Calculated properties

Crystal	Space group	Functional	Calculated band gap [eV]
tetragonal TlBa$_{2}$O$_{3}$Br	P4/nmm	DD-r²SCANH	1.70